Computed values

Calculations on monoclinic ordered HfZr0.5Ti0.5CSi (space group Pm, #6) (superlattice with 1/1 periodicity) with SevenNet-l3i5 (machine-learned potential) yield a bulk modulus of 160 GPa.
With GGA-PBEsol, we obtain for tetragonal ordered Zr2Si0.5Ge0.5 (space group P4/mbm, #127) (superlattice with 2/2 periodicity) a bulk modulus of 132 GPa.
With PET-OMat-S (machine-learned potential), we obtain for La2Pd4Sb2AsP (space group P-4m2) (1 + 1 superlattice) a bulk modulus of 100 GPa.
Calculations on tetragonal intermetallic MoCo2Al3 (space group P4/mmm, #123) with SevenNet-l3i5 (machine-learned potential) yield a bulk modulus of 183 GPa.